First-principles data

With optB88-vdW, we obtain for PbGe4Se3Te2 (R3m) (+2.4% biaxial strain in the (0001) plane, other dimensions held) a hole effective mass (harmonic mean over directions) of 0.474 m_0, a strain-induced change in total energy of 9.675 meV per atom and an average in-plane stress (tensile positive) of 2.199 GPa.
Calculations on Ti2SiGeO8 (Immm) with r²SCAN yield a hole effective mass (harmonic mean over directions) of 1.681 m_0.
Calculations on wurtzite AlSb (P63mc, #186) (-4.5% biaxial strain in the (0001) plane) with DFT-LDA yield a hole effective mass (harmonic mean over directions) of 0.240 m_0, a strain-induced change in total energy of 49.62 meV per atom and an average in-plane stress (tensile positive) of -6.601 GPa. Measurements on unstrained AlSb (F-43m) find a hole mass of 0.4 m_e (mean value).
With GGA-PBEsol, we obtain for RbGeBrI2 (Cm, #8) a hole effective mass (harmonic mean over directions) of 0.125 m_0.
Calculations on In3Sc3YN7 (R3m, #160) with r²SCAN yield a hole effective mass (harmonic mean over directions) of 0.440 m_0.
With PBEsol+D3, we obtain for AlGa2N3 (Imm2, #44) a hole effective mass (harmonic mean over directions) of 0.467 m_0.
With DFT-LDA, we obtain for LaMg4NaSb4 (P2/m, #10) a hole effective mass (harmonic mean over directions) of 0.249 m_0.
Calculations on AlGa2GdO6 (Cm, #8) (on the lattice of InGa2AlO6) with GGA-PBE (remark: doubtful) yield a hole effective mass (harmonic mean over directions) of 1.429 m_0.
Calculations on Ge2As2Te5 (P-3m1, #164) (+1.6% biaxial strain in the (0001) plane) with rSCAN (remark: doubtful: the gap is so narrow that the bands may be inverted) yield a hole effective mass (harmonic mean over directions) of 0.079 m_0.
Calculations on Ga2YN3 (P21/m, #11) with DFT-LDA yield a hole effective mass (harmonic mean over directions) of 0.842 m_0.
Calculations on Zr2Al2O7 (C2/m, #12) (at 8 GPa) with r²SCAN yield a hole effective mass (harmonic mean over directions) of 1.598 m_0.
With mBJ, we obtain for LiBiO3 (C2/m) (remark: doubtful) a hole effective mass (harmonic mean over directions) of 1.998 m_0.
Calculations on Cd8SSe7 (Pm, #6) (+1.5% shear strain between [100] and [010]) with DFT-LDA yield a hole effective mass (harmonic mean over directions) of 0.173 m_0, a strain-induced change in total energy of 0.281 meV per atom and a shear stress τ of 0.219 GPa.
With mBJ, we obtain for Li2SrSiO4 (P3121) (+3.38% shear strain between [11-20] and [1-100]) (remark: doubtful) a hole effective mass (harmonic mean over directions) of 4.000 m_0.
With GGA-PBE, we obtain for HfZrO4 (P21/m) (+2% biaxial strain in the (001) plane, other dimensions held) a hole effective mass (harmonic mean over directions) of 1.237 m_0.
Calculations on SnSiO4 (F-43m, #216) with PW91 (remark: doubtful) yield a hole effective mass (harmonic mean over directions) of 2.527 m_0.